Computed values

GGA-PBEsol predicts that InB3Sb2As2 in Amm2, #38 (biaxially strained by -4.5% in the (001) plane, cell otherwise fixed) (remark: without LO-TO splitting) has a top zone-centre optical mode of 631 cm⁻¹.
GGA-PBEsol predicts that TiSi5C6 in P3m1 (remark: doubtful) has a static εr of 14.0.
DD-r2SCANH predicts that GaAlSe2 in Pnma has a theoretical minimum direct energy gap of 2.435 eV.
revTPSS gives zinc tin trioxide in Amm2, #38 a me* of 0.22 m_0.